First-principles data

[r²SCAN] Ga2 S1 Se1 (space group #187), P-6m2 ordering, 0% unlike pairs (remark: doubtful: it includes the strain energy of another functional's geometry): energy measured from that of the P-6m2 ordering with an unlike-pair fraction of 33% = 0.154 meV per atom